bare Mo(110), surface Mo atom (bonded to 10 Mo, and to C of the adsorbate; level with the adsorbate-free surface's top heavy atom) beside intact adsorbed Mo(C6H6)2, coverage 0.89 per nm² | PBEsol ΔSCF on r2SCAN+rVV10 geometries (remark: its lab check passed, but had no case like this; partly dissociated, with a bond stretched by over 18%; at best metastable, as a reacted form is lower) | Mo 3d5/2 BE (vs. EF, one-point calibration to experiment): 227.75 eV | Mo 3d5/2 core-level shift with respect to the substrate line: -0.14 eV